We ran r²SCAN on a Zn atom (bonded to 4 O; to 5 O without the defect; 3.52 Å from the defect) at two interstitial H from a split H2 (charge 0; as one H on metal and a hydroxyl; the metals nearest to either H are Zn at 1.7 Å, Zn at 1.7 Å, Zn at 2.3 Å, Ga at 2.4 Å and Ga at 2.6 Å) in InGaZnO₄ in a low-density amorphous state at 5.53 g/cm³ (remark: not checked against measurements; a learned potential made the glass; with the core hole its sign may differ) and found that its initial-state chemical shift of the Zn 1s binding energy from its mean in the defect-free film is 0.06 eV and its ΔEB(Zn 1s, initial state) with respect to the same site in the defect-free cell is 0.06 eV. When the product complex for the gas-phase ligand-exchange reaction TiF₄ + GeH₄ → TiHF₃ + GeH₃F (singlet state) is calculated with PW6B95-D3(BJ)//ωB97X-D3(BJ) (remark: not checked against measurements), the relative enthalpy ΔH at 298 K (isolated reactants taken as zero) is 101.1 kJ/mol. When the etch step (*Si)GeCl3 + HF(g) + H2O(g) → *SiH + GeCl3F(g) + H2O(g) (HF breaking the last Ge-Si back bond, with H2O as the proton's relay) on H/Si(111) at a coverage of one H on every top-layer Si atom (1.15 nm² surface cell) is calculated with r²SCAN+rVV10, the Ge-F distance at the transition state (a bond that the reaction forms) is 1.85 Å, the O-H distance at the transition state (a bond that the reaction forms) is 0.99 Å, the Si-H distance at the transition state (a bond that the reaction forms) is 1.85 Å, the scissile F–H bond length in the transition structure is 1.66 Å, the scissile O–H bond length in the transition structure is 1.35 Å and the scissile Ge–Si bond length in the transition structure is 2.92 Å. When the gas-phase addition WO2Cl2 + SiH3N(CH3)2 → WO(N(CH3)2)(SiH3O)Cl2 is calculated with CCSD(T)//ωB97X-D3(BJ) (remark: not checked against measurements), the molar reaction enthalpy ΔrH at T = 298 K is -110.6 kJ/mol. We ran r²SCAN on a Cl–C defect pair (Cl_O–C_Al) in α-Al₂O₃ (R3̄c) (charge 0, C1 symmetry, atom: the defect's C, with 2 O, 1 Cl and 1 Al as neighbours) and found that its largest wavenumber from the one-atom partial Hessian (rest of the lattice frozen) is 914 1/cm, its Einstein wavenumber along the intermediate principal axis (all other atoms fixed) is 800 1/cm and its lowest principal Einstein frequency of the atom with the rest of the lattice held fixed is 607 1/cm. When the recoil ejection of Cl from the surface of SiO₂(0001) (α-quartz) with 9.7 geminal silanols/nm², post-modified with 4.2 HCl/nm² (kick along the outward normal to the Cl atom, which has no covalent bonds to the surface and lies 1.03 Å below the highest atom, 1.44 nm² cell at 0 K) is calculated with PBEsol on r²SCAN geometries (remark: not checked against measurements; it's an ion on the surface but leaves neutral, so this includes moving an electron), the frozen-geometry removal energy E_rem of neutral Cl is 5.85 eV. When oxygen vacancy near the interface of germanium (001) with Al₂O₃ (0.6 Å on the Al₂O₃ side of interface 2, the lower Ge(001)/Al₂O₃ interface, site bonded to 1 Al, 2 Ge) is calculated with HSE (remark: one site in one model), the net spin moment of the cell at charge -1 is 1 Bohr magnetons, the shortest Ge-Al distance across the vacancy in charge state -1 is 2.91 Å and the highest Hirshfeld atomic spin density, on Ge, q = -1 is 0.22 Bohr magnetons. When the gas-phase reaction Hf(CH3O)(MeCp)2(CH3) + SiH3OSiOSiH3 → Hf(Si(CH3)(OSiH3)2)(CH3O)(MeCp)2 (second reactant: a molecular model of a twofold Si, which is a silylene; surface modeled: silica) is calculated with ωB97X-D3(BJ), the singlet TS entropy relative to isolated reactants (T = 298 K, p = 1 bar) is -211.5 J/(mol K) and the zero-point vibrational energy contribution to the enthalpy of activation from separated reactants along the singlet path is 5.2 kJ/mol. When Al on Si's site with added H near the interface of nitrided SiO2 on the polar faces of 4H-SiC (5.8 Å into the 4H-SiC from interface 1, the Si face, (0001), of 4H-SiC against nitrided SiO2) is calculated with HSE (remark: one site in one model; this method missed its lab check), the Et − Ev (+1/0), 4H-SiC is 0.10 eV and the Et − Ev (0/-2), 4H-SiC is 2.66 eV. When near-interface N_O in an a-SiO₂/a-InGaZnO₄ stack (a-InGaZnO₄ side, 1.3 Å from interface 1, local coordination 1 Ga + 2 In) is calculated with r²SCAN (remark: one site in one model; one charge is only metastable; the glass itself may hold the carrier; includes a wider rearrangement of the stack; not converged with the cell's size; an unsure charge correction; the same calculation in HSE06 missed its lab check), the thermodynamic transition level ε(+4/+3) relative to the valence band maximum of amorphous InGaZnO₄ is 1.59 eV. We ran rev-vdW-DF2 on r²SCAN+rVV10 geometries on the reaction Sr-O + HF → Sr-F + H-O of one molecule with one Sr-O bond in SrTiO₃ (amorphous) (single 2.66 Å bond chosen for low ETS, 7 O around the attacked Sr, 1 Ti and 3 Sr around the leaving O, whose other bonds make 81°, 107° and 136° with this one) (remark: the same calculation in r2SCAN+rVV10 missed its lab check on reaction energies; a learned potential made the glass; other bonds change too; the search is unsure in glasses with a metal; the molecule falls apart with no barrier; the attacked bond doesn't fully break) and found that its reaction energy relative to the gas-phase molecule and the pristine glass (negative = exothermic) is -1.34 eV. We ran RPBE//rev-vdW-DF2 on the reaction Hf(NH3)I3* → Hf(NH2)I3* + H* on Hf/N-terminated HfN(100) (remark: this method puts whole depositions too far uphill) and found that its reaction energy for separately adsorbed reactants and products is -1.58 eV. We ran r²SCAN on an O atom (bonded to 3 Ga; 3.62 Å from the defect) at interstitial H (charge +1; as a hydroxyl; nearest metals Ga at 2.4 Å, Zn at 2.6 Å, Ga at 2.6 Å, Zn at 3.1 Å and Ga at 3.1 Å) in amorphous Ga-Zn oxide (Ga:Zn = 5:1) (remark: not checked against measurements; a learned potential made the glass; includes a lasting rearrangement of the glass; without the cell's charged background, about 0.2 eV higher per unit of positive charge; with the core hole its sign may differ) and found that its initial-state chemical shift of the O 1s binding energy from its mean in the defect-free film is 0.80 eV and its ΔEB(O 1s, initial state) with respect to the same site in the defect-free cell is -0.15 eV. When the reaction N-H* + Ta(NtBu)(NEt2)3 → N-Ta(NHtBu)(NEt2)3* (addition across a double bond) on β-Si3N4(0001) with 6.0 NH2 and 6.0 NH per nm² (1.50 nm² cell) is calculated with r²SCAN+rVV10, the TS bond length of the new H-N bond is 1.12 Å, the TS bond length of the new Ta-N bond is 2.94 Å and the TS bond length of the scissile N-H bond is 1.58 Å. We ran a mean-field microkinetic model on optB88-vdW//rev-vdW-DF2 (worse than guessing on published processes) on thermal atomic layer deposition of NiSi on NiSi(010) (Ni/Si-terminated, axes b < a < c), first dose NiCl₂, second dose SiH₃Cl (doses: 10 Pa for 2 s then 100 Pa for 10 s, with 5 s purges) (remark: this model missed its lab check; growth may be false or begin too cold, as the functionals may put it too far downhill; growth from the precursor alone may be false; some by-products' volatility is assumed; saturation is unsure, as dense layers rebuild the surface; unlimited, CVD-like growth from an endless supply of gas, off the film's composition; the amount may depend on the film's assumed reach) and found that its net Ni loading per cycle at T = 400 °C is 43 atoms/nm² and its net Si loading per cycle at T = 400 °C is 87 atoms/nm². When a vacancy–Zn defect pair (V_Ga–Zn_Ga) in wurtzite GaN (P6₃mc) (net spin moment: 3 μB for charge -1, 2 μB for charge -2) is calculated with r²SCAN (remark: the spin is unsure; the pair isn't bound at some charges; this method missed its lab check), the ε(−/2−) − Ev is 1.23 eV and the Ec − ε(−/2−) is 1.13 eV.